Computed values

| compound | space group | functional | strongest infrared line [cm-1] | strongest infrared line's intensity [km/mol] | total infrared intensity [km/mol] | highest polar longitudinal frequency [cm-1] |
|---|---|---|---|---|---|---|
| CuGdO3 | Pnma, No. 62 | r2SCAN and HSE06 | 399 | 444 | 2853 | 673 |